Simulation summary

α-quartz SiO2 (space group P3221), C on O's site next to interstitial H, net spin 1 μB at charge 0 and 0 μB at charge -1; HSE06 hybrid DFT (remark: such values missed their lab check); FWHM at 0 K of the luminescence from electron capture by a centre of charge 0: 0.67 eV; FWHM at 0 K of the luminescence from hole capture by a centre of charge -1: 0.69 eV
low-density a-InGaZnO4 (ρ = 4.75 g/cm³), O atom (neighbours Ga at 1.94 Å (which has 4 O), In at 2.10 Å (4 O), In at 2.11 Å (5 O); 3.02 Å from the defect) at an O vacancy (charge +1; the missing O was bonded to 3 In; nearest metals In at 1.8 Å, In at 2.0 Å, In at 2.2 Å, Zn at 3.2 Å and Zn at 3.4 Å); LAK on r²SCAN geometries (remark: not checked against measurements; a learned potential made the glass; this form is never the stable one in HSE06); Fermi contact coupling A_iso of ¹⁷O: -69.4 MHz; smallest-magnitude principal value of the ¹⁷O hyperfine tensor: -57.7 MHz; principal value of A(¹⁷O) with the second-largest magnitude: -58.2 MHz; ¹⁷O hyperfine principal value (largest in magnitude): -92.4 MHz